Calculated properties

compound	space group	method	remark	E_mix (ref. Mg2SnO4 and Zn2SnO4, both Pbam) [meV per atom]
orthorhombic MgZnSnO4	Pmc21, no. 26	revPBE+U	doubtful: it includes the strain energy of another functional's geometry	7.541